{"formula": "SnTeSe4", "sg": "C2/m", "xc": "r2SCAN+rVV10", "rms displacement of Se along the a axis at 298 K [angstrom]": 0.122, "rms displacement of Se along the b axis at 298 K [angstrom]": 0.111, "r.m.s. amplitude of thermal vibration of Se along the c-axis at T = 298 K [angstrom]": 0.123}
{"formula": "K2BeF4", "sg": "Pnma, #62", "xc": "r2SCAN", "rms displacement of K along the a axis at 298 K [angstrom]": 0.120, "rms displacement of K along the b axis at 298 K [angstrom]": 0.140, "r.m.s. amplitude of thermal vibration of K along the c-axis at T = 298 K [angstrom]": 0.141, "rms displacement of Be along the a axis at 298 K [angstrom]": 0.107, "rms displacement of Be along the b axis at 298 K [angstrom]": 0.115, "r.m.s. amplitude of thermal vibration of Be along the c-axis at T = 298 K [angstrom]": 0.111}
{"formula": "Ca2ZrSi4O12", "sg": "P21/m, #11", "xc": "r2SCAN", "rms displacement of Ca along the a axis at 298 K [angstrom]": 0.091, "rms displacement of Ca along the b axis at 298 K [angstrom]": 0.091, "r.m.s. amplitude of thermal vibration of Ca along the c-axis at T = 298 K [angstrom]": 0.097, "rms displacement of Zr along the a axis at 298 K [angstrom]": 0.070, "rms displacement of Zr along the b axis at 298 K [angstrom]": 0.066, "r.m.s. amplitude of thermal vibration of Zr along the c-axis at T = 298 K [angstrom]": 0.066}
{"formula": "sarcopside-type Ni3(PO4)2", "xc": "r2SCAN+U", "rms displacement of Ni along the a axis at 298 K [angstrom]": 0.073, "rms displacement of Ni along the b axis at 298 K [angstrom]": 0.068, "r.m.s. amplitude of thermal vibration of Ni along the c-axis at T = 298 K [angstrom]": 0.069, "rms displacement of P along the a axis at 298 K [angstrom]": 0.065, "rms displacement of P along the b axis at 298 K [angstrom]": 0.058, "r.m.s. amplitude of thermal vibration of P along the c-axis at T = 298 K [angstrom]": 0.062}
{"formula": "La2HfSe5", "sg": "Pnma, #62", "xc": "r2SCAN", "rms displacement of La along the a axis at 298 K [angstrom]": 0.099, "rms displacement of La along the b axis at 298 K [angstrom]": 0.080, "r.m.s. amplitude of thermal vibration of La along the c-axis at T = 298 K [angstrom]": 0.094, "rms displacement of Hf along the a axis at 298 K [angstrom]": 0.084, "rms displacement of Hf along the b axis at 298 K [angstrom]": 0.084, "r.m.s. amplitude of thermal vibration of Hf along the c-axis at T = 298 K [angstrom]": 0.080}
{"formula": "Ba2ZnS3", "sg": "Pnma, #62", "xc": "r2SCAN+rVV10", "rms displacement of S along the a axis at 298 K [angstrom]": 0.098, "rms displacement of S along the b axis at 298 K [angstrom]": 0.097, "r.m.s. amplitude of thermal vibration of S along the c-axis at T = 298 K [angstrom]": 0.096}
{"formula": "Al2GeO4(OH)2", "sg": "C2/c, #15", "xc": "r2SCAN", "rms displacement of O along the a axis at 298 K [angstrom]": 0.072, "rms displacement of O along the b axis at 298 K [angstrom]": 0.070, "r.m.s. amplitude of thermal vibration of O along the c-axis at T = 298 K [angstrom]": 0.076, "rms displacement of H along the a axis at 298 K [angstrom]": 0.138, "rms displacement of H along the b axis at 298 K [angstrom]": 0.152, "r.m.s. amplitude of thermal vibration of H along the c-axis at T = 298 K [angstrom]": 0.210}
{"formula": "MnVO(PO4)", "sg": "P-1, #2", "xc": "r2SCAN+U", "rms displacement of P along the a axis at 298 K [angstrom]": 0.066, "rms displacement of P along the b axis at 298 K [angstrom]": 0.064, "r.m.s. amplitude of thermal vibration of P along the c-axis at T = 298 K [angstrom]": 0.062, "rms displacement of O along the a axis at 298 K [angstrom]": 0.082, "rms displacement of O along the b axis at 298 K [angstrom]": 0.086, "r.m.s. amplitude of thermal vibration of O along the c-axis at T = 298 K [angstrom]": 0.080}